Computed values

crystal & case & method & remark & E_des(etch product) [eV] \\
\hline
HfF4(100) & reaction HfH2* + 2 F* → Hf vacancy + HfH2F2(g) at a top Hf atom (originally bonded to 6 F), 1.52 nm² cell & RPBE//r2SCAN+rVV10 & not checked against measurements & 1.16 \\
α-AlF3(01-12) at the pentacoordinated surface site & reaction Al(C2H5)* + 2 F* → Al vacancy + AlF2(C2H5)(g) at a top Al atom (originally bonded to 5 F), A = 1.92 nm² per surface cell & rev-vdW-DF2//r2SCAN+rVV10 & not checked against measurements; a state may be metastable & 3.99 \\
α-Al2O3 (0001), clean surface & reaction AlCl3(py)* + 3 H* (on O) → Al vacancy holding 3 H + AlCl3(py)(g) (py = pyridine) at a top Al atom (originally bonded to 3 O), A = 1.37 nm² per surface cell & HSE06-D3(BJ)//r2SCAN+rVV10 & not checked against measurements; a state may be metastable & 2.60 \\
amorphous-phase HfO2, θ(F) = 6.7 nm⁻² & reaction Hf(hfac)3* + F* → Hf vacancy + HfF(hfac)3(g) at a top Hf atom (originally bonded to 5 F and 1 O), A = 1.19 nm² per surface cell & RPBE//r2SCAN+rVV10 & not checked against measurements; a state may be metastable; crowded by its periodic images; one patch of a glass that a learned potential made; the surface is metastable, as it has a lower form & -0.38 \\